DFT results

HSE06 predicts that the hafnium titanium carbide Hf2Ti2C [No. 164] (in the unit cell of Hf2Ti2O) has a D(E) averaged from about 0.2 eV below to about 0.2 eV above EF of 0.405 states/eV per atom.